crystal & symmetry & case & functional & min. optical phonon freq. at Γ (imag. as negative) [cm⁻¹] \\
\hline
AgAuSn8 intermetallic & C222 & - & PET-OMat-S (machine-learned potential) & 21.35 \\
GeSb2Te4 & - & sheet & DFT (PBE) & 27.34 \\
Sn3GeO8 & Cmmm & - & DFT (PBEsol) & 108.8 \\
ordered Ge0.5Si0.5O2 & Cmmm & +1% (001) biaxial strain & rigid-ion Morse (force field) & 201.9 \\
delta-AuSn & P63/mmc & - & DFT (PBEsol) & 53.34 \\
TiS2 (titanium disulfide) & P-3m1 & - & DFT-LDA & 172.9 \\
O2 Pb1 Se1 Ti1 & P4/mmm & - & vdW-DF-cx & -379.6 \\
tungsten zirconium selenide W3ZrSe8 & P-6m2 & - & PBE+D3(BJ) & 15.79 \\